Task: estimate the a collision-limit estimate on ωB97M(2)//PBE0-D3(BJ) result for the gas-phase reaction Zr(OMe)3(OtBu) → Zr(OMe)3 + OtBu (remark: not checked against measurements).
Answer: log10 of the upper-bound first-order rate constant (s⁻¹) in the high-pressure limit at 200 °C -33.2, log10 of the upper-bound first-order rate constant (s⁻¹) in the high-pressure limit at 300 °C -23.8 and log10 of the upper-bound first-order rate constant (s⁻¹) in the high-pressure limit at 400 °C -17.2

Q: What does a collision-limit estimate on ωB97M-V//PBE0-D3(BJ) give for the gas-phase reaction TiMeCl3 → TiCl3 + Me (remark: not checked against measurements)?
A: The log10 of the upper-bound first-order rate constant (s⁻¹) in the high-pressure limit at 200 °C is -4.9, the log10 of the upper-bound first-order rate constant (s⁻¹) in the high-pressure limit at 300 °C is -1.0 and the log10 of the upper-bound first-order rate constant (s⁻¹) in the high-pressure limit at 400 °C is 1.8.

Task: estimate the a collision-limit estimate on ωB97M(2)//PBE0-D3(BJ) result for the gas-phase reaction Ir(thd)(C2H4)2 → Ir(thd)(C2H4) + C2H4 (thd: 2,2,6,6-tetramethyl-3,5-heptanedionato) (remark: not checked against measurements).
Answer: log10 of the upper-bound first-order rate constant (s⁻¹) in the high-pressure limit at 200 °C -7.6, log10 of the upper-bound first-order rate constant (s⁻¹) in the high-pressure limit at 300 °C -2.9 and log10 of the upper-bound first-order rate constant (s⁻¹) in the high-pressure limit at 400 °C 0.4

Task: estimate the a collision-limit estimate on ωB97M(2)//PBE0-D3(BJ) result for the gas-phase reaction BiH2(tBu) → BiH2 + tBu (remark: not checked against measurements).
Answer: log10 of the upper-bound first-order rate constant (s⁻¹) in the high-pressure limit at 200 °C -1.0, log10 of the upper-bound first-order rate constant (s⁻¹) in the high-pressure limit at 300 °C 2.4 and log10 of the upper-bound first-order rate constant (s⁻¹) in the high-pressure limit at 400 °C 4.8

Q: What does a collision-limit estimate on PBE0-D3(BJ) give for the gas-phase reaction [InBr3]2 → 2 InBr3 (remark: not checked against measurements)?
A: The log10 of the upper-bound first-order rate constant (s⁻¹) in the high-pressure limit at 200 °C is 6.3, the log10 of the upper-bound first-order rate constant (s⁻¹) in the high-pressure limit at 300 °C is 8.5 and the log10 of the upper-bound first-order rate constant (s⁻¹) in the high-pressure limit at 400 °C is 10.0.

Task: estimate the a collision-limit estimate on r²SCAN-D4//PBE0-D3(BJ) result for the gas-phase reaction SnMe3(vinyl) → SnMe3 + vinyl (remark: not checked against measurements).
Answer: log10 of the upper-bound first-order rate constant (s⁻¹) in the high-pressure limit at 200 °C -13.6, log10 of the upper-bound first-order rate constant (s⁻¹) in the high-pressure limit at 300 °C -7.9 and log10 of the upper-bound first-order rate constant (s⁻¹) in the high-pressure limit at 400 °C -3.9

Q: What does a collision-limit estimate on ωB97M(2)//PBE0-D3(BJ) give for the gas-phase reaction B(NH2)2(NMe2) → B(NH2)(NMe2) + NH2 (remark: not checked against measurements)?
A: The log10 of the upper-bound first-order rate constant (s⁻¹) in the high-pressure limit at 200 °C is -38.4, the log10 of the upper-bound first-order rate constant (s⁻¹) in the high-pressure limit at 300 °C is -28.4 and the log10 of the upper-bound first-order rate constant (s⁻¹) in the high-pressure limit at 400 °C is -21.4.

Q: What does a collision-limit estimate on r²SCAN-D4//PBE0-D3(BJ) give for the gas-phase reaction GaEt3(NMe3) → GaEt3 + NMe3 (remark: not checked against measurements)?
A: The log10 of the upper-bound first-order rate constant (s⁻¹) in the high-pressure limit at 200 °C is 9.7, the log10 of the upper-bound first-order rate constant (s⁻¹) in the high-pressure limit at 300 °C is 11.2 and the log10 of the upper-bound first-order rate constant (s⁻¹) in the high-pressure limit at 400 °C is 12.3.

Task: estimate the a collision-limit estimate on CCSD(T)//PBE0-D3(BJ) result for the gas-phase reaction AuMe(vtms) → AuMe + SiMe3(vinyl) (vtms: vinyltrimethylsilane) (remark: not checked against measurements).
Answer: log10 of the upper-bound first-order rate constant (s⁻¹) in the high-pressure limit at 200 °C 4.4, log10 of the upper-bound first-order rate constant (s⁻¹) in the high-pressure limit at 300 °C 6.8 and log10 of the upper-bound first-order rate constant (s⁻¹) in the high-pressure limit at 400 °C 8.4

Q: What does a collision-limit estimate on PBE0-D3(BJ) give for the gas-phase reaction InCl2(OH) → InCl2 + OH (remark: not checked against measurements)?
A: The log10 of the upper-bound first-order rate constant (s⁻¹) in the high-pressure limit at 200 °C is -18.3, the log10 of the upper-bound first-order rate constant (s⁻¹) in the high-pressure limit at 300 °C is -12.1 and the log10 of the upper-bound first-order rate constant (s⁻¹) in the high-pressure limit at 400 °C is -7.7.

Task: estimate the a collision-limit estimate on PBE0-D3(BJ) result for the gas-phase reaction GeMe3(nBu) → GeMe3 + nBu (remark: not checked against measurements).
Answer: log10 of the upper-bound first-order rate constant (s⁻¹) in the high-pressure limit at 200 °C -14.3, log10 of the upper-bound first-order rate constant (s⁻¹) in the high-pressure limit at 300 °C -8.3 and log10 of the upper-bound first-order rate constant (s⁻¹) in the high-pressure limit at 400 °C -4.1

Q: What does a collision-limit estimate on ωB97M(2)//PBE0-D3(BJ) give for the gas-phase reaction SiF3(OtBu) → SiF3 + OtBu (remark: not checked against measurements)?
A: The log10 of the upper-bound first-order rate constant (s⁻¹) in the high-pressure limit at 200 °C is -39.5, the log10 of the upper-bound first-order rate constant (s⁻¹) in the high-pressure limit at 300 °C is -29.2 and the log10 of the upper-bound first-order rate constant (s⁻¹) in the high-pressure limit at 400 °C is -22.0.